First-principles data

strontium disilicide(001) surface (P4<sub>1</sub>32, cubic), 6.6 Å thick film / r2SCAN meta-GGA / surface energy γ: 0.92 J/m²